Simulation summary

compound, system, functional, remark, result
OH-terminated amorphous SiO2 (4.1 OH nm⁻²), "reaction [C8H17O3P]H* + Hf(NMe2)4 → [C8H17O3P]Hf(NMe2)3* + HNMe2 (Hf(NMe2)4 = tetrakis(dimethylamido)hafnium) at a full inhibitor layer of octylphosphonic acid (bound by OctPO3H2 + OH* → PC8H18O3* + H2O; 4.1 per nm²), less one molecule per cell,, lateral cell area: 1.45 nm²", r2SCAN+rVV10, an unconfirmed saddle; one patch of a glass that a learned potential made; the reference layer relaxed to a lower form; the slab has a lower form, "Bader atomic charge of the O atom taking part in the reaction, at the transition state -1.43 e; Bader atomic charge of the H atom taking part in the reaction, at the transition state 0.65 e; Bader atomic charge of the Hf atom taking part in the reaction, at the transition state 2.40 e; Bader atomic charge of the N atom taking part in the reaction, at the transition state -1.27 e"
OH-terminated amorphous Al2O3 (7.2 OH nm⁻²), "reaction O-H* + InCp → O-In* + CpH (InCp = (cyclopentadienyl)indium) at a full inhibitor layer of (dimethylamino)trimethylsilane (bound by SiMe3(NMe2) + H* → SiC3H9* + C2H7N; 2.7 per nm²), less one molecule per cell,, lateral cell area: 1.11 nm²", r2SCAN+rVV10, one patch of a glass that a learned potential made; the slab has a lower form, "Bader atomic charge of the O atom taking part in the reaction, at the transition state -1.56 e; Bader atomic charge of the H atom taking part in the reaction, at the transition state 0.41 e; Bader atomic charge of the In atom taking part in the reaction, at the transition state 0.78 e; Bader atomic charge of the C atom taking part in the reaction, at the transition state -0.25 e"
"β-Si3N4(0001) with 6.0 OH and 6.0 NH per nm², carrying the product of O-H* + Mo(C6H6)2 → O-Mo(C6H6)(C6H6·H)*", "reaction Mo(C6H6)(C6H6·H)* + H2 → MoH(C6H6)(C6H6·H)* + H* (with that H on an atom that held the fragment), 1.50 nm² cell", r2SCAN+rVV10, the slab has a lower form, "Bader atomic charge of the O atom taking part in the reaction, at the transition state -1.58 e; Bader atomic charge of the Mo atom taking part in the reaction, at the transition state 1.34 e"
OH-terminated amorphous InGaZnO4 (6.9 OH nm⁻²), "reaction Ru(tmm)(CO)3 → Ru(tmm)(CO)2* + CO (Ru(tmm)(CO)3 = tricarbonyl(trimethylenemethane)ruthenium) at a full inhibitor layer of aniline (bound by aniline + OH* → C6H6N* + H2O; 4.3 per nm²), less one molecule per cell,, lateral cell area: 1.16 nm²", r2SCAN+rVV10, one patch of a glass that a learned potential made; the slab has a lower form, "Bader atomic charge of the O atom taking part in the reaction, at the transition state -1.22 e; Bader atomic charge of the Ru atom taking part in the reaction, at the transition state 0.89 e; Bader atomic charge of the C atom taking part in the reaction, at the transition state 1.11 e"
bare W(110), "reaction [C4H10O3Si]H* + HfCp(NMe2)3 → [C4H10O3Si]Hf(C5H5)(NMe2)2* + HNMe2 (HfCp(NMe2)3 = (cyclopentadienyl)tris(dimethylamido)hafnium) at a full inhibitor layer of butyltrihydroxysilane (bound by Si(nBu)(OH)3 → SiC4H11O3* + ½ H2; 5.4 per nm²), less one molecule per cell,, 1.48 nm² cell", r2SCAN+rVV10, an unconfirmed saddle; the reference layer relaxed to a lower form, "Bader atomic charge of the O atom taking part in the reaction, at the transition state -1.59 e; Bader atomic charge of the H atom taking part in the reaction, at the transition state 0.51 e; Bader atomic charge of the Hf atom taking part in the reaction, at the transition state 2.37 e; Bader atomic charge of the N atom taking part in the reaction, at the transition state -1.22 e"
bare a-HfO2, "reaction HfCp(NMe2)3 → Hf(C5H5)(NMe2)2* + NMe2* (HfCp(NMe2)3 = (cyclopentadienyl)tris(dimethylamido)hafnium), lateral cell area: 1.19 nm²", r2SCAN+rVV10, one patch of a glass that a learned potential made, "Bader atomic charge of the O atom taking part in the reaction, at the transition state -1.35 e; Bader atomic charge of the N atom taking part in the reaction, at the transition state -1.26 e"
a-MoO3 surface (4.1 OH nm⁻²) representing the native oxide of molybdenum, "reaction Ru(tmm)(CO)3 → Ru(tmm)(CO)2* + CO (Ru(tmm)(CO)3 = tricarbonyl(trimethylenemethane)ruthenium) at a full inhibitor layer of bis(dimethylamino)dimethylsilane (bound by SiMe2(NMe2)2 + H* → SiC4H12N* + C2H7N; 2.0 per nm²), less one molecule per cell,, lateral cell area: 1.46 nm²", r2SCAN+rVV10, an unconfirmed saddle; one patch of a glass that a learned potential made, "Bader atomic charge of the O atom taking part in the reaction, at the transition state -0.84 e; Bader atomic charge of the Ru atom taking part in the reaction, at the transition state 0.91 e; Bader atomic charge of the C atom taking part in the reaction, at the transition state 1.12 e"
clean Cu(111), "reaction [CHO2]* + Ru(tmm)(CO)3 → [CHO2]Ru(tmm)(CO)2* + CO (Ru(tmm)(CO)3 = tricarbonyl(trimethylenemethane)ruthenium) at a full inhibitor layer of HCOOH (bound by HCOOH → CHO2* + ½ H2; 6.7 per nm²), lateral cell area: 1.48 nm²", r2SCAN+rVV10, an unconfirmed saddle, "Bader atomic charge of the O atom taking part in the reaction, at the transition state -1.22 e; Bader atomic charge of the Ru atom taking part in the reaction, at the transition state 0.91 e; Bader atomic charge of the C atom taking part in the reaction, at the transition state 1.14 e"
"amorphous WO3 with 4.1 OH per nm² (a model of tungsten's native oxide), carrying the product of O-H* + Ru(tmm)(CO)3 → O-Ru(CO)3(tmm·H)*", "reaction Ru(CO)3(tmm·H)* + H2 → RuH(CO)3(tmm·H)* + H* (with that H on an atom that held the fragment), lateral cell area: 1.46 nm²", r2SCAN+rVV10, one patch of a glass that a learned potential made, "Bader atomic charge of the O atom taking part in the reaction, at the transition state -1.06 e; Bader atomic charge of the Ru atom taking part in the reaction, at the transition state 0.98 e"
bare Ru(0001), "reaction MeSO3H → O3SMe* + H* (by O-H scission; MeSO3H = methanesulfonic acid), 1.01 nm² cell", r2SCAN+rVV10, -, "Bader atomic charge of the O atom taking part in the reaction, at the transition state -1.29 e; Bader atomic charge of the H atom taking part in the reaction, at the transition state 0.35 e"
clean TiN(100), "reaction C3H7O* + H2 → iPrOH + H* at a full inhibitor layer of isopropanol (bound by iPrOH → C3H7O* + ½ H2; 5.0 per nm²), lateral cell area: 1.78 nm²", r2SCAN+rVV10, the reference surface relaxed to a lower form, "Bader atomic charge of the O atom taking part in the reaction, at the transition state -1.17 e"
hydroxylated rutile-type SnO2(110) with 4.7 μ1-OH and 4.7 μ2-OH per nm², "reaction O-H* + MoCl5 → O-MoCl4* + HCl at a full inhibitor layer of (dimethylamino)trimethylsilane (bound by SiMe3(NMe2) + H* → SiC3H9* + C2H7N; 2.3 per nm²), less one molecule per cell,, lateral cell area: 1.29 nm²", r2SCAN+rVV10, sensitive to the slab's thickness, "Bader atomic charge of the O atom taking part in the reaction, at the transition state -1.09 e; Bader atomic charge of the H atom taking part in the reaction, at the transition state 0.52 e; Bader atomic charge of the Mo atom taking part in the reaction, at the transition state 2.22 e; Bader atomic charge of the Cl atom taking part in the reaction, at the transition state -0.51 e"